Q: What does DFT-r2SCAN give for LiTlNd2Mo4O16 (space group C2/c)?
A: The me* along b is 8.5 m_0, the me* at 9° from a is 15 m_0 and the electron effective mass in a direction tilted 9 degrees from the perpendicular to the ab plane is 30 m_0.

Q: What does r²SCAN+rVV10 give for tetragonal Rb4ScSbCl12 (space group P4/mmm)?
A: The me* in the ab plane is 1.4 m_0 and the electron effective mass along the c axis is 2.8 m_0.

Task: estimate the DFT-r2SCAN result for La2AgAlS5 (space group Cmc21).
Answer: electron effective mass along [100] 0.54 m_0, electron effective mass along the c axis 1.1 m_0 and me* along b 11 m_0

Q: What does DFT-r2SCAN give for Mg2TcO4 (space group Imm2)?
A: The electron effective mass along the c axis is 3.2 m_0, the electron effective mass along [100] is 5.3 m_0 and the me* along b is 6.2 m_0.

Q: What does DFT-r2SCAN give for Cu2MgSnS4 (space group I-42m)?
A: The me* in the ab plane is 0.20 m_0 and the electron effective mass along the c axis is 0.19 m_0.

Q: What does r²SCAN+rVV10 give for C13H10NO2P (space group C2)?
A: The me* along b is 3.2 m_0 and the electron mass 19° off the [10−1] direction is 41 m_0.

Task: estimate the DFT-r2SCAN result for monoclinic KLuW2O8 (space group C2/c).
Answer: effective electron mass at 20° to the c direction 1.9 m_0, electron effective mass m* along a direction tilted 20° from the reciprocal axis a* 3.5 m_0 and me* along b 44 m_0

Q: What does DFT-r2SCAN give for Sc3Np(BO3)4 (space group C2)?
A: The effective electron mass at 2° to the c direction is 22 m_0.

Q: What does r²SCAN+rVV10 give for orthorhombic Cd2SnAs4 (space group Pnma)?
A: The electron effective mass along the c axis is 0.13 m_0, the me* along b is 0.22 m_0 and the electron effective mass along [100] is 0.37 m_0.

Task: estimate the r²SCAN+rVV10 result for KPbPmBr6 (space group P-31c).
Answer: me* in the ab plane 12 m_0 and electron effective mass along the c axis 19 m_0

Task: estimate the r²SCAN+rVV10 result for monoclinic BaAgNbS4 (space group P2_1/m).
Answer: electron effective mass in a direction tilted 9 degrees from the perpendicular to the ab plane 2.2 m_0, me* along b 2.8 m_0 and me* at 9° from a 3.9 m_0

Q: What does r²SCAN+rVV10 give for monoclinic HgSb2Se2Cl2 (space group C2/m)?
A: The electron effective mass in a direction tilted 29 degrees from the perpendicular to the ab plane is 0.076 m_0, the me* along b is 0.87 m_0 and the electron mass 7° off the [10−1] direction is 0.88 m_0.

Q: What does r²SCAN+rVV10 give for SrAg2PbCl6 (space group R-3)?
A: The me* in the ab plane is 0.59 m_0 and the electron effective mass along the c axis is 2.5 m_0.

Task: estimate the DFT-r2SCAN result for triclinic K3Sb4O10(BO3) (space group P-1).
Answer: effective mass of electrons (14° from the normal to the a–c plane) 0.41 m_0, me* at 22° from a 0.44 m_0 and electron effective mass in a direction tilted 17 degrees from the perpendicular to the ab plane 0.48 m_0

Q: What does r²SCAN+rVV10 give for C7H6BFO2 (space group P-1)?
A: The me* along b is 1.4 m_0, the electron effective mass m* along a direction tilted 5° from the reciprocal axis a* is 5.1 m_0 and the electron effective mass perpendicular to the ab plane is 41 m_0.

Q: What does DFT-r2SCAN give for rhombohedral Mg2NCl (space group R-3m)?
A: The me* in the ab plane is 0.31 m_0 and the electron effective mass along the c axis is 0.22 m_0.